r²SCAN+rVV10 run on monoclinic C10H18I2O4Sn in No. 15 finished: valence-band separation Ev1 − Ev2 = 0.09 eV
r2SCAN meta-GGA run on tetragonal Li2BeGeSe4 in No. 82 finished: valence-band separation Ev1 − Ev2 = 0.18 eV
r²SCAN+rVV10 run on C2H4AgN5O5 in Cc finished: valence-band separation Ev1 − Ev2 = 0.00 eV
r²SCAN+rVV10 run on triclinic C10H18O4 in No. 2 finished: valence-band separation Ev1 − Ev2 = 0.73 eV
r²SCAN+rVV10 run on rhombohedral ordered TlIn0.5Ga0.5Br3 in No. 148 finished: valence-band separation Ev1 − Ev2 = 1.06 eV
r²SCAN+rVV10 run on C5H9N3 in P21/c finished: valence-band separation Ev1 − Ev2 = 0.00 eV
r2SCAN meta-GGA run on CdIn2S4 in Fd-3m finished: valence-band separation Ev1 − Ev2 = 0.00 eV
r²SCAN+rVV10 run on monoclinic C12H6N4O2S2 in No. 14 finished: valence-band separation Ev1 − Ev2 = 0.00 eV
r2SCAN meta-GGA run on rhombohedral LaRh(BO3)2 in No. 148 finished: valence-band separation Ev1 − Ev2 = 0.17 eV
r2SCAN meta-GGA run on trigonal CsGaMo2O8 in No. 164 finished: valence-band separation Ev1 − Ev2 = 0.03 eV
r²SCAN+rVV10 run on rhombohedral ordered Hg0.5Cd0.5S in No. 160 finished: valence-band separation Ev1 − Ev2 = 0.00 eV
r2SCAN meta-GGA run on CaBi2Ta2O9 in Cmc21 finished: valence-band separation Ev1 − Ev2 = 0.00 eV
r2SCAN meta-GGA run on monoclinic Li2CaOsO6 in No. 14 finished: valence-band separation Ev1 − Ev2 = 0.00 eV
r²SCAN+rVV10 run on Cs3OAt in P63/mmc finished: valence-band separation Ev1 − Ev2 = 0.00 eV
r²SCAN+rVV10 run on C10H8ClN3O2Zn in P-1 finished: valence-band separation Ev1 − Ev2 = 0.18 eV
r²SCAN+rVV10 run on triclinic C19H12O2S in No. 2 finished: valence-band separation Ev1 − Ev2 = 0.70 eV